Calculated properties

Ca3MnN3 in P63/m / HSE06 / calculated smallest valence-to-conduction band separation at the same k-point: 1.43 eV
Cs2CaF4 in I4/mmm / HSE06 / calculated smallest valence-to-conduction band separation at the same k-point: 8.35 eV